Calculated properties

Compound  Space group  Case  Functional  Remark  Result
MnPd4Cu2Ni2  Imm2  -  PBEsol  doubtful: the average over energy may be far from the value at the Fermi level itself, and can even change the other way  DOS within ~0.4 eV of EF 1.097 states/eV per atom; spin polarization near the Fermi level -6.07 %
WTi5C4Si2  P3m1  neutral Ti vacancy (site 3 of 5), periodic cell with 48 atoms  r2SCAN  -  DOS within ~0.4 eV of EF 0.278 states/eV per atom
Cr3Si-type Mo3Al  -  -  PBEsol  -  DOS within ~0.4 eV of EF 0.436 states/eV per atom
Cu8Ti3  C2/m  -  PBEsol  -  DOS within ~0.4 eV of EF 0.725 states/eV per atom; spin polarization near the Fermi level 2.88 %; largest local magnetic moment (spin contribution) 0.225 Bohr magnetons
Ga2Al4N5P  P3m1  -  BLYP  -  DOS within ~0.4 eV of EF 0.047 states/eV per atom
Sr2Mg6Sn3  P31m  neutral antisite Sn on the Sr sublattice, periodic cell with 33 atoms  HSE06  -  DOS within ~0.4 eV of EF 0.274 states/eV per atom
Zr2RhPt3Si4  P-4m2  neutral Rh vacancy, 40-atom cell  MS-B86bl  -  DOS within ~0.4 eV of EF 0.282 states/eV per atom
NbSn3S7Se  P3m1  Sb substituting for Se, on 1 of 4 sublattice sites  rVV10  -  DOS within ~0.4 eV of EF 0.228 states/eV per atom
Co3Ni5  Pmm2  neutral antisite Co on the Ni sublattice (site 5 of 5), periodic cell with 32 atoms  PBEsol  -  DOS within ~0.4 eV of EF 1.187 states/eV per atom; spin polarization near the Fermi level -64.24 %; total magnetic moment per cell 33.49 Bohr magnetons; largest local magnetic moment (spin contribution) 1.705 Bohr magnetons
ZrNb5C5  P-1  -  r²SCAN+SOC  -  DOS within ~0.4 eV of EF 0.357 states/eV per atom
Mg3Ni2Ga  Fd-3m  -  LDA  -  DOS within ~0.4 eV of EF 0.456 states/eV per atom
TiWN2  P3m1  neutral N vacancy (next to 3 Ti and 1 W), periodic cell with 32 atoms  r2SCAN  -  DOS within ~0.4 eV of EF 0.524 states/eV per atom
MgRh2Zn  P4/mmm  neutral Rh-on-Mg antisite, 32-atom cell  r²SCAN+SOC  -  DOS within ~0.4 eV of EF 0.729 states/eV per atom
AgBrCl  -  neutral Br vacancy in a sheet, periodic cell with 36 atoms  PBEsol  -  DOS within ~0.4 eV of EF 0.742 states/eV per atom
IrCo  R3m  -  v2-sregTM  not the ground state  DOS within ~0.4 eV of EF 1.180 states/eV per atom; spin polarization near the Fermi level -21.70 %; largest local magnetic moment (spin contribution) 1.808 Bohr magnetons
TaNbN2  P-3m1  -  PBEsol  -  DOS within ~0.4 eV of EF 0.278 states/eV per atom
Ca3Au2Zn9  C2/m  -  r2SCAN  -  DOS within ~0.4 eV of EF 0.368 states/eV per atom
La2Ir4RhGe3  P-4m2  neutral Ir-on-Ge antisite (4-fold site), 30-atom cell  HSE06  -  DOS within ~0.4 eV of EF 0.441 states/eV per atom
BaYMn4P4  P4/mmm  neutral antisite Ba on the Y sublattice, periodic cell with 40 atoms  LDA  -  DOS within ~0.4 eV of EF 0.755 states/eV per atom; spin polarization near the Fermi level -19.88 %; total magnetic moment per cell 24.26 Bohr magnetons; largest local magnetic moment (spin contribution) 1.603 Bohr magnetons
Hf3MoFe8  Cm  -  r2SCAN  -  DOS within ~0.4 eV of EF 0.607 states/eV per atom; spin polarization near the Fermi level 21.96 %; largest local magnetic moment (spin contribution) 2.582 Bohr magnetons
Mg2Co3Ga  R-3m  -  HSE06  -  DOS within ~0.4 eV of EF 0.270 states/eV per atom; spin polarization near the Fermi level 0.87 %; largest local magnetic moment (spin contribution) 1.987 Bohr magnetons
BaSrAl4  F-43m  neutral Al vacancy, periodic cell with 24 atoms  r2SCAN  -  DOS within ~0.4 eV of EF 0.481 states/eV per atom
ZrSn3Te8  P2/m  -  rev-vdW-DF2  -  DOS within ~0.4 eV of EF 0.576 states/eV per atom
V4Au2CN  P-3m1  Si substituting for C, on 1 of 4 sublattice sites  r2SCAN  -  DOS within ~0.4 eV of EF 0.725 states/eV per atom